Calculated properties

Q: What does DFT-PBEsol give for HgMgSeTe (R3m)?
A: The calculated density is 7.345 g/cc, the average nearest-neighbor distance ⟨d_NN⟩ is 2.829 Å, the length of lattice vector a is 4.076 Å, the lattice parameter c is 20.34 Å and the mean distance between the magnesium site and the 6 closest atoms is 2.863 Å.

Task: estimate the DFT-r2SCAN result for ScRuCd2 (Fm-3m, No. 225).
Answer: calculated density 8.462 g/cc, average nearest-neighbor distance ⟨d_NN⟩ 2.870 Å, length of lattice vector a 6.628 Å and mean distance between the cadmium site and the 8 closest atoms 2.870 Å

Task: estimate the DFT-PBE result for TaCrAlC (P63mc, No. 186).
Answer: calculated density 8.757 g/cc, average nearest-neighbor distance ⟨d_NN⟩ 2.204 Å, length of lattice vector a 3.001 Å, lattice parameter c 13.22 Å and mean distance between the tantalum site and the 3 closest atoms 2.176 Å

Task: estimate the rev-vdW-DF2 result for MnBr2 (C2/m).
Answer: calculated density 4.535 g/cc, average nearest-neighbor distance ⟨d_NN⟩ 2.673 Å, length of lattice vector a 6.626 Å, unit-cell edge length b 3.821 Å, lattice parameter c 6.212 Å and interaxial angle β in the conventional cell 90.22 °
In the lab, MnBr2 (P-3m1) shows a density of 4.385 g/cm³ (298 K, specific gravity 25/4 C).